Calculated properties

Formula & Symmetry & Method & Formation energy [eV per atom] \\
\hline
CdGa$_2$P$_4$Si & I$\bar{4}$2m, tetragonal & r²SCAN & -0.40 \\